DFT results

SrIn2N2 (space group #194), (11-20) surface, d_slab = 5.2 Å by PET-MAD-S 1.6+D3(BJ) (machine-learned potential) => surface energy 1.37 J/m2
Mo2RuCu (space group #99), (110) surface, d_slab = 4.5 Å by DFT (LDA) (remark: doubtful: it includes the strain energy of another functional's geometry) => surface energy 2.26 J/m2
Ba3MnN3 (space group #176), (0001) surface, d_slab = 13.6 Å by DFT-PBEsol => surface energy 0.51 J/m2
Ti2NiAl (space group #139), (100) surface, d_slab = 6.2 Å by MEAM (force field) => surface energy 2.10 J/m2
FePt8 (space group #139), (100) surface, d_slab = 8.3 Å by DFT-PBEsol => surface energy 2.47 J/m2
Mg3Si2 (space group #96), (100) surface, d_slab = 7.8 Å by DFT-PBEsol => surface energy 0.79 J/m2
BaCaCdAs2 (space group #36), (100) surface, d_slab = 6.6 Å by TM (remark: doubtful: it includes the strain energy of another functional's geometry) => surface energy 0.95 J/m2
LaSeO3F (space group P21/m), (010) surface, 3.7 Å film by HSE12s (remark: doubtful: it includes the strain energy of another functional's geometry) => surface energy 0.49 J/m2
Zr2Sn (space group #139), (101) surface, d_slab = 13.8 Å by PET-MAD-S 1.6 (machine-learned potential) => surface energy 1.85 J/m2
La3Cu4P4O2 (space group #139), (101) surface, d_slab = 3.9 Å by DFT-r2SCAN => surface energy 1.00 J/m2
FeCo2Ni2 (space group R-3m), (10-11) surface, 8.5 Å film by MEAM (force field) => surface energy 2.07 J/m2
TiMoAl2 (space group #44), (010) surface, d_slab = 10.5 Å by DFT-HSE06 (remark: doubtful: it includes the strain energy of another functional's geometry) => surface energy 2.00 J/m2